cubic Laves phase yttrium dialuminide by PBE → V/N 20.3 Å3/atom
PtRu2GaAl2 (space group Cmmm), at 5 GPa by PET-OMat-S (machine-learned potential) → V/N 13.6 Å3/atom